Calculated properties

GFN1-xTB (tight binding) predicts that In4P2AsSb (Amm2) has a lowest optical phonon at the zone centre (negative if imaginary) of -29.06 cm⁻¹.

MACE-MPA-0 (machine-learned potential) gives GaCu2InO4 (P-3m1, No. 164) a lowest optical phonon at the zone centre (negative if imaginary) of 44.70 cm⁻¹.

PET-MAD-S 1.6 (machine-learned potential) predicts that a sheet of SbVC2 (-1.2% biaxial strain in its plane) has a lowest optical phonon at the zone centre (negative if imaginary) of 96.81 cm⁻¹.

rigid-ion Morse (force field) gives Ba3ZrSn2O9 (Cmmm, No. 65) a lowest optical phonon at the zone centre (negative if imaginary) of 95.33 cm⁻¹.